With DFT-r2SCAN, we obtain for Pr5B2C5 in P4/ncc a second-order elastic constant C11 of 185 GPa, a second-order elastic constant C12 of 47.9 GPa, a second-order elastic constant C13 of 52.6 GPa, a second-order elastic constant C33 of 195 GPa, a second-order elastic constant C44 of 46.1 GPa and a second-order elastic constant C66 of 67.0 GPa.
Calculations on AgI3Tl2 in R-3, No. 148 with r2SCAN+rVV10 yield a second-order elastic constant C15 of 1.3 GPa.